First-principles data

We ran PET-OMat-S (machine-learned potential) on CrMo2Nb3C2N4 [Cm] and found that its formation energy per atom is -0.49 eV per atom.
We ran DFT-HSE06 on GaSc2Y3N6 [Cm] and found that its calculated maximum gap around the Fermi energy is 1.718 eV and its calculated E_LUMO − E_HOMO is 1.718 eV.
When a neutral Sn-on-Sb antisite in MnSnSb2O8 [Cmmm] (24-atom cell) is calculated with DFT-r2SCAN (remark: not the ground state), the average displacement of first-nearest-neighbor atoms away from the defect site is 0.064 Å and the largest displacement of a host atom is 0.111 Å.
We ran DFT-r2SCAN on a (11-20) film of BiSr2I (slab thickness of about 10 Å, indexed in the ordered cell, Bi atoms nearest the surface replaced with P) and found that its ionization potential is 3.38 eV.